Computed values

HSE06 run on Ta2NbCo9 (R-3m) (remark: doubtful: it includes the strain energy of another functional's geometry) finished: formation energy = 0.3 eV/atom
r2SCAN run on ordered Zr6Al0.5Ga0.5O (R-3) finished: formation energy = -0.9 eV/atom
r2SCAN run on Fr4HgAsP (P2_1/m) finished: formation energy = -0.5 eV/atom
WC run on K2AgAuTe2 (P-6m2) (remark: doubtful: it includes the strain energy of another functional's geometry) finished: formation energy = -0.6 eV/atom